## Sr7CaRh2O12 [R32, no. 155]
DFT (r2SCAN) results
magnetic moment per atom: 0.09 μB/atom

## CaCrF4 [I4/mcm]
r2SCAN+U results
magnetic moment per atom: 0.67 μB/atom

## tetragonal MnV2O4 [I4_1/a, no. 88]
r2SCAN+U results
magnetic moment per atom: 0.14 μB/atom
observed: MnV2O4 (spinel, Fd-3m): saturation moment per atom = 0.293 μB (4 K)

## Tl3W2Cl9 [P63/mmc]
r2SCAN+U+rVV10 results
magnetic moment per atom: 0.00 μB/atom

## Ba3SrRe2O9 [P6_3/m, no. 176]
DFT (r2SCAN) results
magnetic moment per atom: 0.00 μB/atom

## Mn3SiO4F2 [Pnma]
r2SCAN+U results
magnetic moment per atom: 0.00 μB/atom

## thiospinel Lu2FeS4
DFT (r2SCAN) results
magnetic moment per atom: 0.00 μB/atom

## Ba3ZrRu2O9 [P6_3/mmc, no. 194]
DFT (r2SCAN) results
magnetic moment per atom: 0.13 μB/atom

## Co2GeO4 [R-3m, no. 166]
r2SCAN+U results
magnetic moment per atom: 0.00 μB/atom

## VSe3 [P2_1/m, no. 11]
r2SCAN+rVV10 results
magnetic moment per atom: 0.00 μB/atom

## MnH2P2O7 [C2/c]
r2SCAN+U results
magnetic moment per atom: 0.00 μB/atom

## Eu2Sn2O7 [Fd-3m, no. 227]
DFT (r2SCAN) results
magnetic moment per atom: 1.09 μB/atom

## maricite NaNiPO4 [Pnma, no. 62]
r2SCAN+U results
magnetic moment per atom: 0.00 μB/atom

## In2Cr3O8 [C2/m, no. 12]
r2SCAN+U results
magnetic moment per atom: 0.00 μB/atom

## CsMnI3 [P6_3/mmc, no. 194]
r2SCAN+U+rVV10 results
magnetic moment per atom: 0.00 μB/atom

## Na2Ni3(PO4)2(OH)2 [C2/m, no. 12]
r2SCAN+U results
magnetic moment per atom: 0.00 μB/atom

## Sr2Co(BO3)2 [C2/m, no. 12]
r2SCAN+U results
magnetic moment per atom: 0.00 μB/atom

## YVOSe2 [C2/m, no. 12]
DFT (r2SCAN) results
magnetic moment per atom: 0.40 μB/atom

## MgCrVO4 [Imma, no. 74]
r2SCAN+U results
magnetic moment per atom: 0.14 μB/atom

## EuCu2Sb2 [P4/nmm]
DFT (r2SCAN) results
magnetic moment per atom: 0.00 μB/atom

## Ag3Zn4F12 [Im-3, no. 204]
DFT (r2SCAN) results
magnetic moment per atom: 0.05 μB/atom

## Ag2CuPtO4 [P2/m, no. 10]
DFT (r2SCAN) results
magnetic moment per atom: 0.00 μB/atom

## CaNiH3BP2O10 [C2/c]
r2SCAN+U results
magnetic moment per atom: 0.00 μB/atom

## Ni3V2O8 [Cmce, no. 64]
r2SCAN+U results
magnetic moment per atom: 0.15 μB/atom

## pyrochlore Gd2Ir2O7
DFT (r2SCAN) results
magnetic moment per atom: 1.45 μB/atom

## VBr3 [P-1, no. 2]
r2SCAN+U+rVV10 results
magnetic moment per atom: 0.50 μB/atom

## double perovskite Ca2InOsO6
DFT (r2SCAN) results
magnetic moment per atom: 0.00 μB/atom

## Mn2FeF6 [P42/mnm]
r2SCAN+U results
magnetic moment per atom: 0.00 μB/atom

## HgV2(P2O7)2 [P-1, no. 2]
r2SCAN+U results
magnetic moment per atom: 0.19 μB/atom

## La2NiCoO6 [R-3, no. 148]
r2SCAN+U results
magnetic moment per atom: 0.30 μB/atom

## CuVO3F [P-1, no. 2]
DFT (r2SCAN) results
magnetic moment per atom: 0.00 μB/atom

## olivine LiNiAsO4
r2SCAN+U results
magnetic moment per atom: 0.00 μB/atom